{"compound": "hexagonal La2O3(0001) with 7.5 HF nm⁻² adsorbed on the initially clean surface", "system": "reaction HF(g) → HF(surface, split or whole), cell area 1.20 nm²", "method": "rev-vdW-DF2//r2SCAN+rVV10", "remark": "not checked against measurements; a rebuilt layer, which a real surface needn't reach", "mean reaction energy (from zero up to this coverage) [eV]": -2.39, "mean reaction energy (from 5.8 per nm² up to this coverage) [eV]": -2.61}
{"compound": "rhodium (111) surface, bare before adsorption, with 4.0 × 10¹⁴ S atoms/cm² adsorbed", "system": "reaction S(g) → S(surface), cell area 0.75 nm²", "method": "RPBE//r2SCAN+rVV10", "remark": "r2SCAN+rVV10 missed its lab check; r2SCAN+rVV10's magnetism here may be an artefact", "mean reaction energy (from zero up to this coverage) [eV]": -4.86}
{"compound": "gold (111) surface, bare before adsorption, with 13.7 × 10¹⁴ F atoms/cm² adsorbed", "system": "reaction F(g) → F(surface), cell area 0.87 nm²", "method": "RPBE//r2SCAN+rVV10", "remark": "r2SCAN+rVV10 missed its lab check; a rebuilt layer, which a real surface needn't reach", "mean reaction energy (from zero up to this coverage) [eV]": -2.28}
{"compound": "GaN(10-10) with one OH on each top Ga and one H on each top N, after 2.0 OH per nm² are replaced by Cl", "system": "reaction OH(surface) + HCl(g) → Cl(surface) + H2O(g), cell area 0.99 nm²", "method": "RPBE//r2SCAN+rVV10", "remark": "not checked against measurements", "mean reaction energy (from zero up to this coverage) [eV]": -0.44, "mean reaction energy (from 1.0 per nm² up to this coverage) [eV]": -0.43}